First-principles data

r2SCAN on HSE06 geometries run on hexagonal boron nitride, complex formed by a B antisite on the N site and a N antisite on the B site, at the measured lattice, charge +1, spin 1/2, about Cs symmetry, nucleus: B with 2 N at 1.38 to 1.41 Å and 1 B at 1.69 Å, 2.41 Å from the atom with the most spin finished: ¹¹B nuclear quadrupole coupling eQV_zz/h = 4.29 MHz, integrated spin magnetization in the atom's Voronoi volume = 0.021 electrons
r2SCAN meta-GGA run on cuprite (copper(I) oxide), complex formed by substitutional Cl on the O site and substitutional Cl on the O site, charge 0, atom: Cl with 6 Cu at 2.33 to 2.75 Å and 1 O at 2.84 Å, part of the defect finished: QTAIM atomic charge of Cl in the ground state = -0.63 e
transition-state theory on r2SCAN+rVV10 run on porous OSG (SiCOH) network of composition Si27C18O45H54 with three Si atoms for every two methyl groups, reaction Si-O + CH3OH → Si-OCH3 + H-O of one molecule with one Si-O bond, one site selected for low final-state energy, d(Si–O) = 1.63 Å, ∠Si–O–Si = 138°, attacked Si with 3 O and 1 C neighbors, leaving O with 2 Si (remark: not checked against measurements; the glass is a bond-switching model; the highest of 2 saddles; a higher saddle may lie on the way; no tunnelling or back reaction) finished: log10 of the pre-exponential factor in s⁻¹ at 25 °C, including the zero-point contribution = 12.5, log10 of the first-order rate constant in s⁻¹ at 400 °C for a molecule adjacent to the bond = 0.3, base-10 logarithm of the per-bond reaction rate in s⁻¹ under equilibrium with the gas phase (p = 1 bar, T = 400 °C) = -4.0, log10 of the pre-exponential factor in s⁻¹ at 400 °C, including the zero-point contribution = 11.7, log10 of the first-order rate constant in s⁻¹ at 900 °C for a molecule adjacent to the bond = 4.9, base-10 logarithm of the per-bond reaction rate in s⁻¹ under equilibrium with the gas phase (p = 1 bar, T = 900 °C) = -0.2
ωB97M-V/SMD//B3LYP-D4 run on aqueous MoO2(OH)-OMoO2OH + HF reaction (Mo–O cleavage, MoO3 cluster model), microsolvated by 4 extra waters, 1 mol/L etchant, metal binds the entering ligand first (remark: this method missed its lab check; the metal has fewer neighbors than in many solids, so may react far more easily than its film; the metal may hold too few waters; ωB97M-V's barriers on metals are below measured ones; forms with a further bridge, which can be much lower, were left out) finished: gas-phase electronic contribution to ΔG‡ at 25 °C = 93.6 kJ mol⁻¹, continuum solvation contribution to the Gibbs energy of activation at 25 °C = -32.2 kJ mol⁻¹, ΔZPE term of the free-energy barrier ΔG‡ at 25 °C = -8.0 kJ mol⁻¹, thermal enthalpy contribution to the Gibbs free energy of activation at 25 °C = -2.4 kJ mol⁻¹, −TΔS‡ at 25 °C = 4.1 kJ mol⁻¹
transition-state theory on HSE06-D3(BJ)//r2SCAN+rVV10 run on otherwise H-terminated diamond (111) surface, reaction B(CH3)3(g) → B(CH3)2* + CH3* (dissociative adsorption) at two neighbouring top atoms (bare C and bare C), cell cross-section 0.88 nm² parallel to the surface (remark: r2SCAN+rVV10 missed its lab check on barriers; a spin crossing wasn't calculated; a structure isn't fully relaxed; its electronic state is in doubt) finished: log10(rate/s⁻¹) per free site from the gas at 1 Torr, 700 °C = -1.2, log10(rate/s⁻¹) per free site from the gas at 1 Torr, 900 °C = -1.0, log10(rate/s⁻¹) per free site from the gas at 1 Torr, 1100 °C = -1.0
r2SCAN on r2SCAN+rVV10 geometries run on clean amorphous Al2O3 surface, C atom (in C2H3O2; bonded to 2 O and C) of reacted acetic acid (split into C2H3O2 (on Al) and H (on O)), surface concentration Γ = 0.90 nm⁻² (remark: one small patch, and a learned potential made the glass; other products may be lower; less sure, as electrons probably drifted into a level that the hole pulls down) finished: Bader charge on core-ionised C, counting the hole's positive charge = 0.45 e, ΔN_Bader of the adsorbate (core-hole state minus ground state, overestimates charge transfer) = 0.16
PW6B95-D3(BJ)//ωB97X-D3(BJ) run on gas-phase proton-transfer reaction GeCl(OH)3 + H2O → Ge(OH)4 + HCl finished: 298 K reaction enthalpy = 26.4 kJ mol⁻¹
r2SCAN molecular dynamics run on fluorinated monoclinic HfO2(-111), with 18.3 F per nm², after 2.3 exchanges per nm² of O for 2 F, one impact of a neutral 25 eV Ar atom, incident along the normal, on a line that passes 1.32 Å from F 1.0 Å above the top and 0.56 Å from Hf 0.5 Å below the top, slab at 0 K (remark: one trajectory, not a mean) finished: maximum depth d_max of Ar below the topmost host atom (negative above it) = -0.91 Å, minimum projectile–F distance along the trajectory = 1.81 Å, minimum projectile–Hf distance along the trajectory = 1.78 Å
RPBE//r2SCAN+rVV10 run on SrF2 (bulk) (Fm-3m), etch reaction SrF2(s) + 2 CH3OH(g) → Sr(OCH3)2(g) + 2 HF(g) (remark: only r2SCAN+rVV10 has a lab check's verdict) finished: overall reaction energy per atom removed = 4.75 eV
HSE06 ΔSCF run on HfO2/SiO2 on Si(110), O atom (bonded to 3 Hf at 2.01 to 2.15 Å; 1.7 Å from the defect's centre; 0.8 Å into the amorphous HfO2 from the SiO2/HfO2 interface nearest the channel's upper face) at an O vacancy (charge +2; 0.6 Å into the amorphous SiO2 from the SiO2/HfO2 interface nearest the channel's upper face) in a stack (remark: atoms' shifts narrowly missed their lab check; one small model of the interface; includes a wider rearrangement of the stack; includes this model's interface dipole) finished: O 1s core-level shift relative to the mean binding energy inside the defect-free amorphous SiO2 on the channel's upper face = -0.55 eV
ωB97M-V/SMD//B3LYP-D4 with no outer waters run on aqueous [Ag(C2H4NO2)2]⁻, distorted T-shaped, singlet, ligand bound by 2 amine N and 1 carboxyl O; ligand, in any protonation state: glycinate finished: intrinsic atomic orbital partial charge on silver = 0.64 e, mean intrinsic atomic orbital charge per glycinate ligand = -0.82 e, partial charge on the most positive H atom from intrinsic atomic orbital analysis = 0.332 e
rev-vdW-DF2//r2SCAN+rVV10 run on pristine (110) facet of GaP, reaction H2O(g) → OH* + H* (dissociative adsorption; OH goes to the Ga atom and H to the P atom) at two bonded surface atoms (bare Ga and bare P), calculated in a cell of 1.25 square nanometers (remark: not checked against measurements) finished: reactant adsorption energy (negative if bound) = -0.95 eV, energy of reaction from isolated reactants to product = -0.68 eV
rev-vdW-DF2//r2SCAN+rVV10 run on surface-fluorinated bixbyite Y2O3(111) (F coverage: 3.1 atoms/nm²), ligand transfer F* + Si(CH3)4 → CH3* + SiF(CH3)3, which hands CH3 to a top Y atom (originally bonded to 3 O and 3 F), simulation cell with a 1.94 nm² cross-section parallel to the surface (remark: r2SCAN+rVV10 missed its lab check on barriers; the reagent may bind far more strongly at the surface's O) finished: activation energy from the adsorbed state = 2.88 eV, maximum energy climb along the path through desorption, from any state to a later one = 2.88 eV
DD-PBE0 on HSE06 geometries run on ZrSiO4 (zirconium silicate) (I4_1/amd), complex formed by a vacant O site and a H interstitial, charge -2, spin 1/2, about C1 symmetry, nucleus: Zr with 1 H at 2.02 Å and 7 O at 2.11 to 2.33 Å, 3.15 Å from the atom with the most spin finished: integrated spin magnetization in the atom's Voronoi volume = 0.194 electrons
r2SCAN+rVV10 run on α-cristobalite SiO2(101) with 4.9 single silanols per nm², gain peak (mostly the C-H stretch of CH bonded to two C and Hf) in the infrared difference spectrum (after less before, reacting groups only, field normal to the surface, 20 cm-1 line width) of the step O-H* + Hf(MeCp)2Me(OMe) → O-Hf(MeCp)Me(OMe)* + MeCpH, 1.6 nm² cell (remark: such values missed their lab check in r2SCAN+rVV10; the product may have lower forms) finished: harmonic vibrational frequency = 3195 cm^-1
r2SCAN-D4//ωB97X-D3(BJ) run on gas-phase ion-pair formation e⁻ + VH(OEt)3 → V(OEt)3⁺ + H⁻ + e⁻ (remark: not checked against measurements) finished: thermochemical threshold at 0 K = 7.69 eV